Compound & Space group & System & Functional & Result \\
\hline
LaPt₃B₂ & P6/mmm & - & r²SCAN & mean atomic volume 14.7 Å^3/atom \\
LiAlS₂ & F4̄3m & phosphorus dopant on a sulfur site (P_S) & r2SCAN, against HSE06's band edges & donor transition level below the conduction band minimum 1.20 eV; dopant acceptor level above the valence band maximum 0.72 eV; min(E_T − E_V, E_C − E_T) for the deepest defect level 0.49 eV \\